ordered AlP0.4As0.6 (Imm2)
functional: PBE+D4
remark: doubtful
conduction-band effective mass: 0.34 m_0

2H-molybdenum ditelluride, ultrathin sheet, 3 layers
functional: vdW-DF-cx
conduction-band effective mass: 0.56 m_0

GaBAl2As2Sb2 (Cm)
functional: LDA
remark: doubtful: the gap is so narrow that the bands may be inverted
conduction-band effective mass: 0.07 m_0

ordered Cd0.25Hg0.25Mg0.375Zn0.125Se (Cm)
functional: LDA
conduction-band effective mass: 0.08 m_0

Bi4Sb2Te9, ultrathin sheet
functional: PBEsol
conduction-band effective mass: 0.09 m_0

ScZrTiTaO8 (I-4)
functional: PBEsol
remark: doubtful
conduction-band effective mass: 1.34 m_0

In2SeS (R3m), sheet, 3 layers
functional: LDA
conduction-band effective mass: 0.15 m_0

Na2H6SeSO10 (P1)
functional: PBEsol
conduction-band effective mass: 0.87 m_0